Computed values

r²SCAN run on orthorhombic V2CoSn [Immm] finished: density ρ = 8.316 g/cm³, mean nearest-neighbor separation = 2.589 Å, a = 3.250 Å, b-axis lattice constant = 4.023 Å, cell length c = 8.538 Å, average of the 14 shortest interatomic distances from the Sn site = 2.810 Å
r²SCAN run on cubic MnAuCoGe [F-43m] finished: density ρ = 10.63 g/cm³, mean nearest-neighbor separation = 2.689 Å, a = 6.210 Å, average of the 8 shortest interatomic distances from the Au site = 2.689 Å
r²SCAN run on monoclinic Ta2Co2SiGe [Pm] finished: density ρ = 11.35 g/cm³, mean nearest-neighbor separation = 2.384 Å, a = 4.153 Å, b-axis lattice constant = 3.347 Å, cell length c = 6.224 Å, β (conventional cell) = 101.0 °
r²SCAN run on tetragonal yttrium orthoniobate (YNbO4) [I4_1/amd] finished: density ρ = 4.669 g/cm³, mean nearest-neighbor separation = 1.916 Å, a = 7.244 Å, cell length c = 6.664 Å, average of the 4 shortest interatomic distances from the Nb site = 1.843 Å; vs experiment: YNbO4 (β-fergusonite, C2/c): density = 5.57 g/cm³ (calculated from cell)
HSE06 run on tetragonal silver thioaluminate (AgAlS2) [P4_2/m] finished: density ρ = 2.710 g/cm³, mean nearest-neighbor separation = 2.298 Å, a = 6.431 Å, cell length c = 5.896 Å, average of the 2 shortest interatomic distances from the Ag site = 2.391 Å; vs experiment: AgAlS2 (chalcopyrite, I-42d): density = 3.94 g/cm³
r²SCAN run on monoclinic Ag9Zn2 [C2/m] finished: density ρ = 9.954 g/cm³, mean nearest-neighbor separation = 2.841 Å, a = 14.66 Å, b-axis lattice constant = 4.052 Å, cell length c = 6.407 Å, β (conventional cell) = 105.1 °
PBEsol run on Co5Cu2Al7 [Cmmm] finished: density ρ = 6.206 g/cm³, mean nearest-neighbor separation = 2.451 Å, a = 4.061 Å, b-axis lattice constant = 28.52 Å, cell length c = 2.822 Å, average of the 8 shortest interatomic distances from the Co site = 2.463 Å
r²SCAN run on trigonal Co6NiTa2Si2 [P3m1] finished: density ρ = 10.51 g/cm³, mean nearest-neighbor separation = 2.344 Å, a = 3.929 Å, cell length c = 9.814 Å, average distance from the Ta site to its first coordination shell = 2.567 Å
PBEsol run on tetragonal MnPb4S2Te3 [I4mm] finished: density ρ = 7.732 g/cm³, mean nearest-neighbor separation = 2.888 Å, a = 4.343 Å, cell length c = 30.30 Å, average of the 6 shortest interatomic distances from the Mn site = 2.948 Å
HSE06 run on Pb4SSe2Te [Cmmm] finished: density ρ = 7.968 g/cm³, mean nearest-neighbor separation = 3.052 Å
r²SCAN run on Y4TiSb5 [I4/m] finished: density ρ = 5.966 g/cm³, mean nearest-neighbor separation = 2.958 Å, a = 9.601 Å, cell length c = 6.113 Å, average of the 6 shortest interatomic distances from the Ti site = 2.939 Å
r²SCAN run on tetragonal Pt2Rh3Al5 [P4/mmm] finished: density ρ = 10.11 g/cm³, mean nearest-neighbor separation = 2.602 Å, a = 3.073 Å, cell length c = 14.51 Å, average distance from the Rh site to its first coordination shell = 2.739 Å
r²SCAN run on orthorhombic Ti2W3O12 [Pbcn] finished: density ρ = 4.735 g/cm³, mean nearest-neighbor separation = 1.801 Å, a = 13.14 Å, b-axis lattice constant = 9.427 Å, cell length c = 9.501 Å, average of the 6 shortest interatomic distances from the Ti site = 2.000 Å
r²SCAN run on rhombohedral MoSiC2 [R3m] finished: density ρ = 5.331 g/cm³, mean nearest-neighbor separation = 1.931 Å, a = 3.109 Å, cell length c = 66.10 Å, average of the 4 shortest interatomic distances from the Mo site = 2.038 Å
r²SCAN run on tetragonal HfFeRhIn [P4/nmm] finished: density ρ = 12.00 g/cm³, mean nearest-neighbor separation = 2.704 Å
r²SCAN run on orthorhombic YCd3 [Cmcm], P = 2 GPa finished: density ρ = 7.418 g/cm³, mean nearest-neighbor separation = 2.979 Å, average distance from the Cd site to its first coordination shell = 3.120 Å
PBEsol run on tetragonal Li5HCl4 [I4/mmm] finished: density ρ = 1.952 g/cm³, mean nearest-neighbor separation = 2.305 Å, a = 3.506 Å, cell length c = 24.56 Å, average of the 6 shortest interatomic distances from the Li site = 2.475 Å
r²SCAN+rVV10 run on rhombohedral NaSnAs [R-3m] finished: density ρ = 4.739 g/cm³, mean nearest-neighbor separation = 2.825 Å, a = 4.332 Å, cell length c = 28.03 Å, average of the 7 shortest interatomic distances from the Na site = 3.014 Å
PBEsol run on tetragonal TlRbLi2Te2 [P4mm] finished: density ρ = 5.171 g/cm³, mean nearest-neighbor separation = 3.004 Å, a = 4.773 Å, cell length c = 7.879 Å, average of the 14 shortest interatomic distances from the Tl site = 3.747 Å
PBEsol run on tetragonal Lu2SnO [P4/nmm] finished: density ρ = 10.02 g/cm³, mean nearest-neighbor separation = 2.448 Å, a = 4.358 Å, cell length c = 8.454 Å, average distance from the Lu site to its first coordination shell = 2.253 Å
r²SCAN run on orthorhombic Ru2In3Pb [Pmma] finished: density ρ = 9.618 g/cm³, mean nearest-neighbor separation = 2.763 Å, a = 6.494 Å, b-axis lattice constant = 6.178 Å, cell length c = 6.487 Å
r²SCAN+D3(BJ) run on orthorhombic Zr2NbReS8 [Imm2] finished: density ρ = 4.904 g/cm³, mean nearest-neighbor separation = 2.462 Å, a = 3.374 Å, b-axis lattice constant = 24.62 Å, cell length c = 5.853 Å, average of the 6 shortest interatomic distances from the Re site = 2.429 Å
r²SCAN+D3(BJ) run on trigonal TaSeS [P-3m1] finished: density ρ = 7.788 g/cm³, mean nearest-neighbor separation = 2.519 Å, a = 3.426 Å, cell length c = 24.50 Å, average of the 6 shortest interatomic distances from the Ta site = 2.529 Å
r²SCAN run on orthorhombic Au7AgCuSn3 [Imm2] finished: density ρ = 14.28 g/cm³, mean nearest-neighbor separation = 2.918 Å, a = 4.203 Å, b-axis lattice constant = 4.236 Å, cell length c = 24.90 Å, average distance from the Au site to its first coordination shell = 3.110 Å
PBEsol run on hexagonal NdZnAl [P-62m] finished: density ρ = 6.326 g/cm³, mean nearest-neighbor separation = 2.827 Å, a = 7.054 Å, cell length c = 4.324 Å, average distance from the Zn site to its first coordination shell = 2.880 Å
r²SCAN run on monoclinic HfSnW2O10 [Cm] finished: density ρ = 7.276 g/cm³, mean nearest-neighbor separation = 1.890 Å, a = 7.601 Å, b-axis lattice constant = 7.598 Å, cell length c = 6.559 Å, β (conventional cell) = 96.28 °
r²SCAN run on rhombohedral PtRu [R-3m] finished: density ρ = 17.05 g/cm³, mean nearest-neighbor separation = 2.729 Å, a = 2.736 Å, cell length c = 13.35 Å, average of the 12 shortest interatomic distances from the Ru site = 2.732 Å
r²SCAN run on Ti3Ir2NiAl2Si [Amm2] finished: density ρ = 8.573 g/cm³, mean nearest-neighbor separation = 2.517 Å, a = 2.995 Å, b-axis lattice constant = 12.18 Å, cell length c = 7.102 Å, average of the 12 shortest interatomic distances from the Al site = 2.780 Å
r²SCAN run on monoclinic Ca2Sc2O5 [C2/m] finished: density ρ = 3.550 g/cm³, mean nearest-neighbor separation = 2.132 Å, a = 11.20 Å, b-axis lattice constant = 3.944 Å, cell length c = 6.495 Å, β (conventional cell) = 125.4 °
PBEsol run on Fe6Co2PdNi [P4mm] finished: density ρ = 8.913 g/cm³, mean nearest-neighbor separation = 2.447 Å, a = 2.748 Å, cell length c = 15.25 Å, average of the 12 shortest interatomic distances from the Pd site = 2.680 Å
r²SCAN run on monoclinic InGaAl4Bi4P2 [Cm] finished: density ρ = 5.751 g/cm³, mean nearest-neighbor separation = 2.554 Å, a = 22.49 Å, b-axis lattice constant = 4.309 Å, cell length c = 7.524 Å, β (conventional cell) = 109.5 °
PBEsol run on tetragonal BaCaBi [P4/nmm] finished: density ρ = 5.681 g/cm³, mean nearest-neighbor separation = 3.408 Å, a = 5.004 Å, cell length c = 9.019 Å, average of the 9 shortest interatomic distances from the Bi site = 3.514 Å